We ran r2SCAN meta-GGA on LaWO4Cl (P2_1/c) and found that its formation energy from the elements is -2.89 eV/atom.
When LiMoO2 (Fd-3m) is calculated with r2SCAN+U, the shear modulus G is 35 GPa and the Young modulus is 95 GPa.
We ran r2SCAN meta-GGA on the (501) face of ScW2N4 (Pnnm) and found that its specific surface energy is 1.72 J m-2.
When BaRh8Ga6Bi2 (P4/mmm) is calculated with r2SCAN meta-GGA, the V/N is 17.4 Å³ per atom.
We ran HSEsol on Hf11MoN16 (P2) and found that its maximum magnetic moment on an individual atom is 0.97 μ_B and its magnetization is 0.00 T.
We ran r2SCAN meta-GGA on Ba2TaP3 (Pnma) and found that its formation energy from the elements is -1.14 eV/atom.
We ran r2SCAN+rVV10 on Cs3Li2CuTe3 (Cmme) and found that its V/N is 33.1 Å³ per atom.
We ran r2SCAN+U on the (001) surface of Sc3IrV4O16 (C2/m) and found that its H2O adsorption energy (ΔE_ads) at a cationic metal or metalloid center is -1.37 eV, its NH3 adsorption energy (ΔE_ads) at a cationic metal or metalloid center is -1.38 eV and its adsorption energy difference (H2O minus NH3) at a metal or metalloid cation site is 0.01 eV.